Si-Cl cleavage by H2O(l) in SiCl3-Cl, 3 further explicit waters, in pure water, an alternative to the lowest path found, associative path by ωB97M-V/C-PCM//B3LYP-D4 (remark: this method missed its lab check) → overall free-energy barrier ΔG‡ (25 °C, largest climb from the reactants or any earlier minimum) 50.0 kJ/mol
the gas-phase reaction Sc(NMe2)3 + H2O → Sc(NMe2)2(OH) + HNMe2 by CCSD(T)//PBE0-D3(BJ) (remark: not checked against measurements; a structure keeps a stray imaginary mode) → ΔH_rxn at 298 K -70.2 kJ/mol
rutile modification of TiO2, (111) film strained 25% of the way to the lattice of MoO2, space group C2/c, the ideal rutile cell's axes a ≤ b by r2SCAN+rVV10 (remark: not checked against measurements) → lattice constant a 4.619 Å, b-axis lattice constant 4.619 Å, cell parameter along the c axis 2.943 Å, formula-unit volume 31.38 Å³, max. cell-angle deviation from 90° 0.8 degrees
SiO2/Si0.75Ge0.25(110) stack with the Si0.75Ge0.25 coherently strained to silicon, mean line of the regular Si atoms inside the amorphous SiO2 in a stack by PBEsol on HSE06 geometries (remark: one small model of the interface; the frozen core made Si's shifts 12% too large in test molecules) → standard deviation of the initial-state Si 2p core-level shift across atoms 0.13 eV
the reaction MoO2(acac)* → MoO(acac)* + O* on Mo(321), acac: acetylacetonate by r2SCAN+rVV10//rev-vdW-DF2 (remark: this method puts whole depositions too far uphill) → ΔE_rxn (species adsorbed separately) -0.92 eV
P-doped amorphous SiO2 (PSG) with eight Si atoms for every P atom (simulation cell Si32P4O74), one HF molecule, at one cell's bottleneck, in a ring of 7 Si, 2 P and 9 O atoms, centred 2.3 Å from the nearest atom of the undisturbed glass, closest contact H to O 1.70 Å, at the transition state by r2SCAN+rVV10 (remark: the glass is a bond-switching model) → atoms-in-molecules (AIM) net molecular charge -0.04 e, internuclear distance of the molecule's bond 0.946 Å, displacement of the most displaced atom of the amorphous host 0.31 Å, host strain energy 0.16 eV
CoSi2 in #225, fluorite-type structure, in tension along [100], other stresses relaxed by r2SCAN meta-GGA (remark: run without spin, though a magnetic state lies lower at the highest stress; past the first instability in r2SCAN) → ε_trans (⊥ load, ⊥ [010]) at ε_axial = +30% -7.7 %, ε_trans (⊥ load, ⊥ [010]) at ε_axial = +32.5% -8.0 %, ε_trans (⊥ load, ⊥ [010]) at ε_axial = +35% -8.3 %, ε_trans (⊥ load, ⊥ [010]) at ε_axial = +37.5% -8.6 %, ε_trans (⊥ load, ⊥ [010]) at ε_axial = +40% -8.8 %, ε_trans (⊥ load, ⊥ [010]) at ε_axial = +42.5% -9.0 %
dissociation of adsorbed Rh(CH2CHCH2)3 into adsorbed Rh(CH2CHCH2)2(CH2CHCH) and H on NH-precovered Rh(111) (3.8 NH per nm²), 1.57 nm² cell by harmonic transition-state theory on optB88-vdW//rev-vdW-DF2 (remark: the same calculation in rev-vdW-DF2 missed its lab check on clean surfaces' barriers; any barrier to entering the layer is left out; may be too fast, as any rise to the separated fragments isn't counted) → decadic logarithm of the reactive sticking coefficient at 300 °C in the absence of blocking by the layer -1.8